a-GaZnO (Ga:Zn = 2:1), O atom (neighbours Ga at 1.84 Å (which has 4 O), Ga at 1.87 Å (4 O), Zn at 2.06 Å (2 O); 3.32 Å from the defect) at an O vacancy (charge 0; the missing O was bonded to 2 Ga and 2 Zn; nearest metals Zn at 1.6 Å, Zn at 1.6 Å, Ga at 1.9 Å, Ga at 2.5 Å and Ga at 3.5 Å), 1 eV broadening, energies calibrated against the measured ZnO peak | r2SCAN with half a core hole (remark: such values missed their lab check; a learned potential made the glass) | oxygen K-edge XAS onset (0.25 Mb cross-section threshold) 532.28 eV | center of mass of the O K-edge XAS spectrum between 528 and 548 eV 538.87 eV | position of the 1st of 3 absorption peaks at the O K edge 534.0 eV | position of the 2nd of 3 oxygen K-edge absorption peaks 538.3 eV | O K-edge absorption peak energy (3rd of 3 peaks) 544.3 eV
a-InZnO (In:Zn = 5:1), H atom (of a hydroxyl; nearest O at 1.000 and 1.56 Å; its O has Zn at 2.01 Å (which has 4 O), In at 2.08 Å (5 O), Zn at 2.30 Å (5 O)) at interstitial H (charge -1; as a hydroxyl; nearest metals Zn at 2.5 Å, Zn at 2.6 Å, In at 2.7 Å, In at 2.7 Å and In at 2.8 Å) | LAK on r2SCAN geometries (remark: such values missed their lab check, which had only other elements; a learned potential made the glass; it may ionize in a larger cell; metals trap two of the electrons, and in HSE06 such forms are almost never as stable as charge +1) | NQCC C_Q for ²H 0.181 MHz | ηQ 0.05
bare TiN(100) slab, one impact of a neutral 50 eV Ar atom, incident at 75° from the normal, on a line that passes 1.24 Å from N at the top and 1.97 Å from Ti 0.2 Å below the top, slab at 0 K, depths below the host's highest atom, negative above it | r2SCAN molecular dynamics (remark: one trajectory, not a mean) | distance from the impinging particle to its closest neighbor after 0.8 fs of simulation time 4.33 angstrom | distance from the impinging particle to its closest neighbor after 5 fs of simulation time 4.19 angstrom | distance from the impinging particle to its closest neighbor after 9.2 fs of simulation time 4.08 angstrom | distance from the impinging particle to its closest neighbor after 13.4 fs of simulation time 3.92 angstrom | distance from the impinging particle to its closest neighbor after 17.6 fs of simulation time 3.69 angstrom | distance from the impinging particle to its closest neighbor after 21.8 fs of simulation time 3.48 angstrom
monoclinic hafnium oxide (P2_1/c), Nb–Si complex (Nb_Hf–Si_Hf), total magnetic moment 0 μB for q = +1 and 1 μB for q = 0 | DD-r2SCAN (remark: from an extrapolated curve; such barriers missed their lab check, and real ones can be far lower) | classical thermal barrier for electron capture from the 1D configuration-coordinate model, starting charge state +1 0.40 eV
isolated Pt adatom on Cu(111) under 1.5% biaxial compressive strain | DFT-PBEsol (remark: not checked against measurements) | hopping barrier along the easiest diffusion direction 0.042 eV
Ge_Hf defect near the interface between amorphous HfO2 and the amorphous SiO2 beneath it, site in the amorphous HfO2 film, 0.1 Å off interface 2, CN = 7 (O) | DFT-r2SCAN (remark: one site in one model; a metastable level in HSE06; the glass itself may hold the carrier; includes a wider rearrangement of the stack; involves a charge at which the stack's own anions bond to each other; not converged with the cell's size; the same calculation in HSE06 missed its lab check) | (+2/+1) charge transition level above the VBM of amorphous HfO2 0.83 eV
non-crystalline SiC hydrogenated to 42 at.% H (cell formula Si40C44H60), reaction Si-C + H2S → Si-SH + H-C of one molecule with one Si-C bond, mean of representative bonds, n = 3 | r2SCAN+rVV10 (remark: this method missed its lab check on reaction energies; the glass is a bond-switching model; many such bonds gave no path) | ΔrE relative to the infinitely separated molecule and glass, negative if exoergic 1.79 eV
CdF2 surface with (111) orientation, reaction Cd* + 2 F* + 2 Ga(NMe2)3(g) → Cd vacancy + Cd(NMe2)2(g) + 2 GaF(NMe2)2(g) at a top Cd atom (originally bonded to 7 F), 1.50 nm² supercell | rev-vdW-DF2//r2SCAN+rVV10 (remark: r2SCAN+rVV10 missed its lab check on which materials etch) | overall reaction energy, normalized per atom removed 3.59 eV
Rh(111) slab, initially bare, with O surface coverage of 24.1 atoms per square nanometre, 0.75 nm² supercell | r2SCAN+rVV10 (remark: a rebuilt layer, which a real surface needn't reach; r2SCAN+rVV10's magnetism here may be an artefact) | ⟨q_Bader⟩ before modification, lifted surface Rh bonded to 4 added O -0.05 e | mean q_Bader(Rh) after modification, lifted surface Rh bonded to 4 added O atoms 1.12 e | avg. d(Rh–Rh) of intact backbonds before modification (lifted surface Rh bound to 4 added O) 2.678 angstrom | ⟨d_Rh–Rh⟩ of intact back bonds on the modified surface (lifted surface Rh bearing 4 added O) 2.852 angstrom
substitutional Be on the Nb site in amorphous NbN, mean value over the sites sampled | PBEsol on r2SCAN geometries (remark: not checked against measurements; a learned potential made the glass) | E_sub with μ_Be and μ_Nb set to the bulk elements 1.48 eV
hydroxylated α-Al2O3(0001) termination with 15.3 μ-OH/nm², surface O atom (bonded to H and Al, and to W of the adsorbate; donating 2 H bonds to O; 0.7 Å above the adsorbate-free surface's top heavy atom) beside intact adsorbed WOCl4, surface coverage 0.73 nm⁻² | PBEsol ΔSCF on r2SCAN+rVV10 geometries (remark: its lab check passed, but had no case like this; a bond of the surface opens) | O 1s BE (vs. E_vac of the adsorbate-free surface, one-point calibration to experiment) 536.20 eV | O 1s core-level shift with respect to the substrate line 1.86 eV
capacitor at V = 0 (film: wurtzite Zn0.67Mg0.33O (0001), both electrodes: ZrN (111) with Zr termination), 8-cation-layer film, minority cations ordered in zigzag chains, rocksalt ZrN electrodes strained to the film lattice, monodomain | r2SCAN+rVV10 (remark: not checked against measurements) | principal strain ε_min of the electrode constrained to the film lattice (negative if compressive) 0.0 % | principal strain ε_max of the electrode constrained to the film lattice (negative if compressive) 0.1 %